Calculated properties

CaCuIn2 (space group Cmcm), relaxed using the r2SCAN functional, a the shortest axis and b the longest by LAK → mean Fermi velocity 8.30 ×10⁵ m/s
La3AlC (space group Pm-3m), r2SCAN structure by r²SCAN → mean Fermi velocity 3.29 ×10⁵ m/s
Ba2Bi3 (space group Immm), r2SCAN-relaxed structure, a < b < c by GGA-PBEsol (remark: without dispersion, so weakly bound layers or chains may lie too far apart) → mean Fermi velocity 7.15 ×10⁵ m/s
Ga5Zr3 (space group Cmcm), relaxed using the r2SCAN functional, b the shortest axis and c the longest by r²SCAN → mean Fermi velocity 4.67 ×10⁵ m/s
MgP4Rh6 (space group P-6m2), relaxed using the r2SCAN functional by HSE → mean Fermi velocity 4.02 ×10⁵ m/s
TaPd (space group P4/nmm), r2SCAN structure by LAK → mean Fermi velocity 6.24 ×10⁵ m/s
Al2Ni6Y3 (space group Im-3m), relaxed using the r2SCAN functional by HSE → mean Fermi velocity 3.37 ×10⁵ m/s
CuGeTi (space group Pnma), relaxed using the r2SCAN functional, b the shortest axis and c the longest by r²SCAN → mean Fermi velocity 2.53 ×10⁵ m/s
Ge3Lu5 (space group P63/mcm), relaxed using the r2SCAN functional by GGA-PBEsol → mean Fermi velocity 3.15 ×10⁵ m/s
La3Ni2B2N3 (space group I4/mmm), r2SCAN structure by r2SCAN with spin–orbit coupling → mean Fermi velocity 5.35 ×10⁵ m/s
Au2Y3 (space group P4/mbm), relaxed using the r2SCAN functional by r²SCAN → mean Fermi velocity 2.22 ×10⁵ m/s
full-Heusler PbPd2Y, relaxed using the r2SCAN functional by HSE (remark: the lattice has imaginary phonons at 295 K in one or more functionals) → mean Fermi velocity 7.80 ×10⁵ m/s